monoclinic Ba2Cu2ThS5 (C2/m) / HSE06 hybrid DFT / calculated least direct gap: 1.76 eV